DFT results

Calculations on Mn5V4W (P4/mmm, #123) with r²SCAN yield a states at Fermi level with spin-orbit coupling of 0.57 per eV per atom and a cohesive energy with spin-orbit coupling of 4.35 eV/atom. With r²SCAN, we obtain for Co3Ga2Hf (Cmmm, #65) a states at Fermi level with spin-orbit coupling of 0.31 per eV per atom.